Calculated properties

With r2SCAN meta-GGA, we obtain for phosphorus at the hafnium position (P_Hf) in monoclinic HfO2 in P21/c (charge +1) a QTAIM charge of a single O atom 3.4 Å away from the defect centre of -1.29 e, an average net Bader charge of 3 hafnium atoms at a distance of 3.5 Å from the defect centre of 2.65 e, an average net Bader charge of 2 oxygen atoms at a distance of 3.5 Å from the defect centre of -1.29 e and a QTAIM charge of a single Hf atom 4.0 Å away from the defect centre of 2.61 e.
With r2SCAN meta-GGA, we obtain for Sn on Si's site next to interstitial H in alpha-quartz SiO2 in P3221 (charge +1) a QTAIM charge of a single O atom 1.0 Å away from the defect centre of -1.45 e, a QTAIM charge of a single O atom 2.0 Å away from the defect centre of -1.39 e, a QTAIM charge of a single Si atom 2.6 Å away from the defect centre of 3.22 e, a QTAIM charge of a single O atom 2.7 Å away from the defect centre of -1.39 e, a QTAIM charge of a single O atom 2.8 Å away from the defect centre of -1.40 e and a QTAIM charge of a single O atom 3.0 Å away from the defect centre of -1.61 e.